Simulation summary

NaAlSiO4 (I-4); DFT (r2SCAN); EST (hole) 1.21 eV; hole polaron level depth (ε_pol − E_VBM) 2.67 eV; O-centered hole polaron level depth 2.67 eV
CuGe2P3 (Cc); DFT (r2SCAN); shear modulus 59 GPa; elastic modulus (E) 146 GPa
LaNd6BiO12 (R-3); r2SCAN+rVV10; cell volume per atom 17.3 Å^3/atom
MgTa2N3 (P63/mcm); hybrid DFT (HSE06); computed smallest direct band-gap energy Eg,dir 0.16 eV; computed band-gap energy (incl. SOC) 0.00 eV